Simulation summary

La2ZnGe6 [Cmce, orthorhombic] was studied in DFT (r2SCAN), where its cell volume per atom equals 21.9 Å^3/atom.
Within DFT (r2SCAN), VWMo3 [Cmcm] is found to have an ε_1 at 633 nm of -0.75 and an imaginary part of the relative permittivity at 633 nm of 28.
Ca3RhO6 [R-3, rhombohedral] was studied in hybrid DFT (HSE06), where its calculated lowest direct bandgap equals 1.70 eV.
Y4Ni2InSn4 [C2/m, monoclinic] was studied in DFT (r2SCAN), where its ΔH_f equals -0.70 eV per atom.
Hf4Co4Si7 [I4/mmm, tetragonal] was studied in DFT (r2SCAN), where its mean net atomic charge of Hf from Bader analysis equals 1.44 e, its mean net atomic charge of Co from Bader analysis equals -0.67 e and its mean net atomic charge of Si from Bader analysis equals -0.44 e.
Within r2SCAN + SOC, Mo2CoRh5 [Amm2, orthorhombic] is found to have an orbital magnetic moment of cobalt with spins along the b axis of 0.063 μB and a Co orbital moment for magnetization along the a axis of 0.066 μB.
KCO2N6 [P-1, triclinic] was studied in DFT (r2SCAN), where its effective mass of electrons equals 3.60 m_0.
MgAg14Sn [P4/mmm, tetragonal] was studied in DFT (r2SCAN), where its Ag 4d partial density of states at the Fermi level per eV per Ag atom equals 0.036, its Sn 5s partial density of states at the Fermi level per eV per Sn atom equals 0.087 and its Sn 5p partial density of states at the Fermi level per eV per Sn atom equals 0.43.
CeCoPa2O8 [P2/m, monoclinic] was studied in r2SCAN+U, where its per-atom electron population of the occupied Pa(6d) states equals 1.5, its mean energy of the filled protactinium 6d states measured from the valence band edge equals -3.72 eV, its per-atom electron population of the occupied Pa(5f) states equals 1.5, its mean energy of the filled protactinium 5f states measured from the valence band edge equals -2.11 eV, its per-atom electron population of the occupied O(2p) states equals 4.7 and its mean energy of the filled oxygen 2p states measured from the valence band edge equals -2.50 eV.
Within DFT (r2SCAN), Zr5Fe2 [C2/c] is found to have a Curie–Weiss temperature of -37 K.
Within r2SCAN+rVV10, C10H14O4Pd [P21/c] is found to have a mean Bader atomic volume of palladium of 18.2 Å3, a mean Bader atomic volume of hydrogen of 6.3 Å3, a mean Bader atomic volume of carbon of 9.0 Å3 and a mean Bader atomic volume of oxygen of 14.6 Å3.
Within DFT (r2SCAN), ScCo2C [P6222] (remark: metallic, and in good metals electrons carry most of the heat) is found to have a Pugh's ratio B/G of 2.81, a compressional wave velocity of 6.60 km/s, a shear wave velocity of 3.24 km/s, an average elastic wave velocity v_m of 3.64 km/s, a Debye temperature θ_D of 482 K and a κ_L,min of 1.4 W/m-K.
Within r2SCAN+rVV10, Au2SnTe3 [P-3m1] is found to have a cell volume per atom of 25.8 Å^3/atom.
Within DFT (r2SCAN), β-MgMoO4 [C2/m, monoclinic] is found to have a stiffness matrix element C11 of 157 GPa, a stiffness matrix element C12 of 72.4 GPa, a stiffness matrix element C13 of 63.9 GPa, a stiffness matrix element C22 of 138 GPa, a stiffness matrix element C23 of 55.3 GPa and a stiffness matrix element C33 of 186 GPa.
Within r2SCAN+rVV10, the 193Ir Mössbauer spectrum of Cs2LiIrBr6 [P-3m1] is found to have an Ir isomer shift relative to Ir metal of -2.04 mm/s.
Within r2SCAN + SOC, RbNaThBr6 [P-31c, trigonal] is found to have a VB spin splitting of 0.00 meV, a valence-band spin-splitting coefficient α of 0.00 eV Å, a conduction-electron spin splitting of 0.00 meV and a spin-splitting coefficient α for conduction electrons of 0.00 eV Å.
Within r2SCAN+rVV10, K2PmErTe4 [P2/m, monoclinic] is found to have a mean net atomic charge of K from Bader analysis of 0.79 e, a mean net atomic charge of Pm from Bader analysis of 1.78 e, a mean net atomic charge of Er from Bader analysis of 1.82 e and a mean net atomic charge of Te from Bader analysis of -1.29 e.
Li2EuGeS4 [I-42m, tetragonal] was studied in DFT (r2SCAN), where its DOS effective mass m_d* of the conduction band equals 0.47 m_0, its effective DOS N_c (T = 300 K) equals 8.2e+18 cm⁻³, its gap to the next-higher conduction band in the same spin channel equals 1.20 eV, its m_h* (DOS) equals 44 m_0, its effective density of states for holes at T = 300 K equals 7.2e+21 cm⁻³ and its valence-band separation E_v1 − E_v2 within the VBM spin channel equals 0.00 eV.
Hf2IrAl3 [R-3m, rhombohedral] was studied in DFT (r2SCAN) (remark: metallic, and in good metals electrons carry most of the heat), where its electronic thermal conductivity κ_e at 300 K estimated using the Wiedemann-Franz law equals 30 W/m-K, its Pugh's ratio B/G equals 1.54, its compressional wave velocity equals 5.40 km/s, its shear wave velocity equals 3.19 km/s, its average elastic wave velocity v_m equals 3.53 km/s, its Debye temperature θ_D equals 412 K and its κ_L,min equals 1.0 W/m-K.
Within r2SCAN+rVV10, Y2N [R-3m] is found to have an electric field gradient V_zz at Y of -0.42 ×10²¹ V/m², an yttrium electric field gradient (EFG) asymmetry parameter of 0.00, an electric field gradient V_zz at N of 0.40 ×10²¹ V/m², a nitrogen electric field gradient (EFG) asymmetry parameter of 0.00, a magnitude of C_Q(N) of 0.199 MHz and a N NQR frequency ν_NQR (highest line) of 0.150 MHz.
Within DFT (r2SCAN), SrGaAsO [P63mc, hexagonal] is found to have a DOS effective mass m_d* of the conduction band of 0.21 m_0, an effective DOS N_c (T = 300 K) of 2.5e+18 cm⁻³, a spacing of the two lowest CBs of 0.01 eV, an effective hole mass of 0.55 m_0, a m_h* (DOS) of 1.2 m_0 and an effective density of states for holes at T = 300 K of 3.3e+19 cm⁻³.
Within DFT (r2SCAN), Ce5CmN6 [C2/m, monoclinic] is found to have an ω_p of 2.90 eV, an rms Fermi velocity ⟨v_F²⟩^(1/2) of 2.39 ×10⁵ m/s, a bulk resistivity × electron mean free path of 19.7 ×10⁻¹⁶ Ω m², a lowest Drude plasma frequency of 2.82 eV, a largest intraband plasma frequency of 2.95 eV and a ρλ along the most favorable axis of 19.5 ×10⁻¹⁶ Ω m².
Within r2SCAN+rVV10, Rb3Bi2SbTe6 [C2/m, monoclinic] is found to have an effective mass of electrons of 0.18 m_0.
Na6Sn2S7 [C2/c, monoclinic] was studied in DFT (r2SCAN), where its effective mass of holes in a direction inclined at 23° to [10−1] equals 1.5 m_0, its effective mass of holes in a direction inclined at 4° to [101] equals 5.9 m_0 and its b-axis hole effective mass equals 14 m_0.
Within DFT (r2SCAN), MnCoSn4 [I4/m, tetragonal] is found to have an on-site magnetic moment m_Co of 1.06 μB.
Within DFT (r2SCAN), Ca2CuSn6 [Amm2, orthorhombic] is found to have a mean Bader atomic volume of calcium of 15.2 Å3, a mean Bader atomic volume of copper of 18.3 Å3 and a mean Bader atomic volume of tin of 31.5 Å3.
Within r2SCAN+rVV10, CsRbBr2 [P4/mmm, tetragonal] is found to have an energy separation ΔE to the next valence band of 0.00 eV.
La4SI5 [C2/m, monoclinic] was studied in r2SCAN+rVV10, where its DOS at E_F with SOC equals 0.29 per eV per atom.
Within r2SCAN+U shifted to the HSE06 gap, Co6OF11 [Amm2, orthorhombic] is found to have a refractive index n along [100] at λ = 589 nm of 1.67, a refractive index n_b at 589 nm of 1.59 and a refractive index along the c axis at 589 nm of 1.95.
Within r2SCAN+rVV10, MnTi3S8 [R-3m, rhombohedral] is found to have a Mn–S nearest-neighbor distance of 2.36 Å and a Ti–S nearest-neighbor distance of 2.41 Å.
BaSbS2F [P4/nmm, tetragonal] was studied in DFT (r2SCAN), where its magnitude of C_Q(Sb) equals 373 MHz, its Sb NQR frequency ν_NQR (highest line) equals 112 MHz, its electric field gradient V_zz at F equals 1.53 ×10²¹ V/m² and its fluorine electric field gradient (EFG) asymmetry parameter equals 0.00.
Within DFT (r2SCAN), Fe2Ni9Ga [P4/mmm, tetragonal] is found to have a bulk modulus B of 208 GPa.